Computed values

## Cu3NbS3Se [R3m], neutral Nb vacancy, 32-atom cell
DFT-r2SCAN results
net spin moment of the cell: 1 μB
largest spin moment on one atom: 0.145 μB

## K6InTe4Cl [P63mc], Sb substituting for Te (4-fold site), 1 in 8
DFT-r2SCAN results
net spin moment of the cell: 1 μB
largest spin moment on one atom: 0.377 μB